Computed values

LiAlP₄O₁₂ (Pbcn) by r²SCAN => hole effective mass along [001] 4.7 m_0, hole mass along the b-axis 7.6 m_0, a-axis hole effective mass 30 m_0
LiN₃·H₂O (P6₃/mcm) by r²SCAN => in-plane (ab) hole effective mass 3.6 m_0, hole effective mass along [001] 1.2 m_0
RbGdMgSe3 (Cmcm) by r²SCAN+rVV10 => a-axis hole effective mass 0.98 m_0, hole mass along the b-axis 2.0 m_0, hole effective mass along [001] 11 m_0
Cs₂TcI₂Br₄ (I4/mmm) by r²SCAN+rVV10 => in-plane (ab) hole effective mass 1.7 m_0, hole effective mass along [001] 0.77 m_0
KLaIn₂Br₆ (R3) by r²SCAN+rVV10 => in-plane (ab) hole effective mass 2.5 m_0, hole effective mass along [001] 40 m_0
Al₄(P₂S₆)₃ (C2) by r²SCAN+rVV10 => hole mass along the b-axis 0.90 m_0, hole effective mass at 2° from the a axis 1.0 m_0, hole eff. mass (2° from ab-plane normal) 16 m_0
CuAs₂ (P2₁/c) by r²SCAN => hole mass along the b-axis 0.32 m_0, mh* (9° from a*) 0.34 m_0, valence-band hole effective mass at an angle of 9° to c 0.76 m_0
Sr2Zn3F10 (C2/m) by r²SCAN => hole eff. mass (28° from ab-plane normal) 9.0 m_0, hole mass along the b-axis 10 m_0, effective hole mass 9° away from the [101̄] direction 24 m_0